| Formula | Symmetry | Case | Functional | Remark | Result |
|---|---|---|---|---|---|
| CuAu-type In0.5Ga0.5As | - | substitutional Pt on the Ga site (PtGa), net spin 1 μB at charge 0 and 0 μB at charge -1 | r2SCAN + one-dimensional multiphonon theory with HSE06 coupling | one charge would lose its carrier to a band; from an extrapolated curve; other routes probably dominate; such values missed their lab check badly, and real capture can be far faster | direct multiphonon capture cross-section at 300 K (hole capture at charge -1) 1.6e-15 cm² |
| indium gallium zinc oxide (InGaZnO4) | P2/m | O vacancy (VO), with its cations ordered, on the O site with 1 Ga + 3 In neighbours at a mean 2.15 Å, net spin 0 μB at charge +2 and 1 μB at charge +1, in a metastable form at charge +1 | r2SCAN + one-dimensional multiphonon theory with HSE06 coupling | one charge is never the lowest (negative U); one charge would lose its carrier to a band; from an extrapolated curve; near or past the s-wave limit, so it only shows fast capture; such values missed their lab check badly, and real capture can be far faster | direct multiphonon capture cross-section at 300 K (electron capture at charge +2) 1.2e-14 cm² |
| monoclinic hafnium(IV) oxide | P21/c | substitutional Mn on the Hf site (MnHf), net spin 3 μB at charge 0 and 4 μB at charge -1 | DD-r2SCAN + one-dimensional multiphonon theory with HSE06 coupling | the host also self-traps holes; from an extrapolated curve; other routes probably dominate; depends on where the coupling is taken; such values missed their lab check badly, and real capture can be far faster | direct multiphonon capture cross-section at 300 K (hole capture at charge -1) 2.3e-17 cm² |
| wurtzite GaN | P63mc | interstitial N, net spin 2 μB at charge +1 and 1 μB at charge 0 | HISS + one-dimensional multiphonon theory with HSE06 coupling | depends on where the coupling is taken; such values missed their lab check badly, and real capture can be far faster | direct multiphonon capture cross-section at 300 K (hole capture at charge 0) 5.1e-20 cm² |
| monoclinic gallium sesquioxide | - | O vacancy (VO), on the O site with 4 Ga neighbours at a mean 2.01 Å, net spin 0 μB at charge +2 and 1 μB at charge +1, in a metastable form at charge +1 | HISS + one-dimensional multiphonon theory with HSE06 coupling | one charge is never the lowest (negative U); from an extrapolated curve; near or past the s-wave limit, so it only shows fast capture; such values missed their lab check badly, and real capture can be far faster | direct multiphonon capture cross-section at 300 K (electron capture at charge +2) 5.3e-12 cm² |
| 4H-carborundum | P63mc | substitutional F on the C site next to the Si vacancy (FC–VSi), on the hexagonal site of Si and the quasi-cubic site of C, net spin 2 μB at charge +1 and 1 μB at charge 0, in a metastable form at charge 0 | HSE06 + one-dimensional multiphonon theory | the carrier changes its orbital on the way; from an extrapolated curve; other routes probably dominate; such values missed their lab check badly, and real capture can be far faster | direct multiphonon capture cross-section at 300 K (electron capture at charge +1) 3.4e-19 cm²; direct multiphonon capture cross-section at 150 K (electron capture at charge +1) 3.1e-19 cm²; direct multiphonon capture cross-section at 450 K (electron capture at charge +1) 6.4e-19 cm²; direct multiphonon capture coefficient at 300 K (electron capture at charge +1) 6.6e-12 cm³/s; activation energy of the capture cross-section near 300 K (electron capture at charge +1) 0.03 eV |
| diamond-cubic germanium | Fd-3m | lattice vacancy next to a F interstitial (V(Ge)–F(i)), net spin 0 μB at charge +1 and 1 μB at charge 0 | DD-r2SCAN + one-dimensional multiphonon theory with HSE06 coupling | the carrier changes its orbital on the way; such values missed their lab check badly, and real capture can be far faster | direct multiphonon capture cross-section at 300 K (hole capture at charge 0) 4.4e-15 cm² |
| A-type lanthanum sesquioxide | - | substitutional Zr on the La site (ZrLa), net spin 1 μB at charge 0 and 0 μB at charge -1 | HISS + one-dimensional multiphonon theory with HSE06 coupling | such values missed their lab check badly, and real capture can be far faster | direct multiphonon capture cross-section at 300 K (electron capture at charge 0) 7.4e-15 cm² |
| α-quartz SiO2 | P3221 | Os on Si's site, net spin 3 μB at charge -1 and 2 μB at charge -2, in a metastable form at charge -2 | HSE06 + one-dimensional multiphonon theory | the repulsion is overstated; depends on where the coupling is taken; such values missed their lab check badly, and real capture can be far faster | direct multiphonon capture cross-section at 300 K (electron capture at charge -1) 1.8e-21 cm²; direct multiphonon capture cross-section at 150 K (electron capture at charge -1) 2.5e-23 cm²; direct multiphonon capture cross-section at 450 K (electron capture at charge -1) 1.4e-20 cm²; direct multiphonon capture coefficient at 300 K (electron capture at charge -1) 3e-14 cm³/s; activation energy of the capture cross-section near 300 K (electron capture at charge -1) 0.14 eV |
| monoclinic zirconium(IV) oxide | P21/c | substitutional Ge on the Zr site (GeZr), net spin 1 μB at charge -1 and 0 μB at charge -2 | HSE06 + one-dimensional multiphonon theory | one charge is never the lowest (negative U); such values missed their lab check badly, and real capture can be far faster | direct multiphonon capture cross-section at 300 K (electron capture at charge -1) 2.3e-17 cm²; direct multiphonon capture cross-section at 150 K (electron capture at charge -1) 4.4e-18 cm²; direct multiphonon capture cross-section at 450 K (electron capture at charge -1) 6.3e-17 cm²; direct multiphonon capture coefficient at 300 K (electron capture at charge -1) 1.6e-10 cm³/s; activation energy of the capture cross-section near 300 K (electron capture at charge -1) 0.06 eV |
| ZB indium monophosphide | - | substitutional Au on the In site (AuIn), net spin 2 μB at charge 0 and 1 μB at charge -1 | HISS + one-dimensional multiphonon theory with HSE06 coupling | the spin is unsure; from an extrapolated curve; other routes probably dominate; such values missed their lab check badly, and real capture can be far faster | direct multiphonon capture cross-section at 300 K (hole capture at charge -1) 1.2e-16 cm² |
| β-Si3N4 | P63/m | interstitial O, net spin 1 μB at charge +1 and 0 μB at charge 0, in a metastable form at charge 0 | r2SCAN + one-dimensional multiphonon theory with HSE06 coupling | from an extrapolated curve; such values missed their lab check badly, and real capture can be far faster | direct multiphonon capture cross-section at 300 K (hole capture at charge 0) 7e-16 cm² |
| wurtzite aluminium nitride | - | substitutional Be on the Al site next to the Al vacancy (BeAl–VAl), net spin 1 μB at charge +1 and 0 μB at charge 0, in a metastable form at charge +1 | DD-r2SCAN + one-dimensional multiphonon theory with HSE06 coupling | the same atoms are lower as another defect; may be a broken-symmetry spin state; the spin is unsure; the carrier changes its orbital on the way; from an extrapolated curve; near or past the s-wave limit, so it only shows fast capture; such values missed their lab check badly, and real capture can be far faster | direct multiphonon capture cross-section at 300 K (hole capture at charge 0) 6.6e-14 cm² |
| zincblende Si0.5Ge0.5 | - | Co interstitial (Co(i)), an ordered alloy, net spin 2 μB at charge +1 and 3 μB at charge 0 | HSE06 + one-dimensional multiphonon theory | other routes probably dominate; such values missed their lab check badly, and real capture can be far faster | direct multiphonon capture cross-section at 300 K (electron capture at charge +1) 9.2e-15 cm²; direct multiphonon capture cross-section at 150 K (electron capture at charge +1) 1.2e-14 cm²; direct multiphonon capture cross-section at 450 K (electron capture at charge +1) 9.2e-15 cm²; direct multiphonon capture coefficient at 300 K (electron capture at charge +1) 1.9e-07 cm³/s; activation energy of the capture cross-section near 300 K (electron capture at charge +1) 0.00 eV |
| diamond cubic Si | Fd-3m | interstitial B, net spin 1 μB at charge 0 and 0 μB at charge -1 | HSE06 + one-dimensional multiphonon theory | one charge is never the lowest (negative U); from an extrapolated curve; such values missed their lab check badly, and real capture can be far faster | direct multiphonon capture cross-section at 300 K (electron capture at charge 0) 1.7e-14 cm²; direct multiphonon capture cross-section at 150 K (electron capture at charge 0) 2.1e-14 cm²; direct multiphonon capture cross-section at 450 K (electron capture at charge 0) 1.4e-14 cm²; direct multiphonon capture coefficient at 300 K (electron capture at charge 0) 3.5e-07 cm³/s; activation energy of the capture cross-section near 300 K (electron capture at charge 0) -0.01 eV |
| ordered Hf0.5Zr0.5O2 | Pc | substitutional Ga on the Hf site (GaHf), net spin 1 μB at charge -2 and 0 μB at charge -3 | HISS + one-dimensional multiphonon theory with HSE06 coupling | one charge is never the lowest (negative U); the same atoms are lower as another defect; such values missed their lab check badly, and real capture can be far faster | direct multiphonon capture cross-section at 300 K (electron capture at charge -2) 4.4e-20 cm² |
| α-aluminum(III) oxide | - | substitutional Hf on the Al site (HfAl), net spin 0 μB at charge -1 and 1 μB at charge -2 | HISS + one-dimensional multiphonon theory with HSE06 coupling | depends on where the coupling is taken; such values missed their lab check badly, and real capture can be far faster | direct multiphonon capture cross-section at 300 K (electron capture at charge -1) 3.9e-19 cm² |
| wurtzite ZnO | P63mc | vacancy of O next to interstitial H, net spin 1 μB at charge +2 and 0 μB at charge +1, in a metastable form at charge +1 | DD-r2SCAN + one-dimensional multiphonon theory with HSE06 coupling | one charge is never the lowest (negative U); the pair isn't bound at some charges; near or past the s-wave limit, so it only shows fast capture; such values missed their lab check badly, and real capture can be far faster | direct multiphonon capture cross-section at 300 K (electron capture at charge +2) 2.1e-14 cm² |
| 3C-gallium monophosphide | - | substitutional O on the P site next to substitutional Zn on the Ga site (OP–ZnGa), net spin 1 μB at charge -1 and 0 μB at charge -2 | r2SCAN + one-dimensional multiphonon theory with HSE06 coupling | one charge is never the lowest (negative U); the pair isn't bound at some charges; one vibration describes it poorly; depends on where the coupling is taken; such values missed their lab check badly, and real capture can be far faster | direct multiphonon capture cross-section at 300 K (electron capture at charge -1) 8.7e-17 cm² |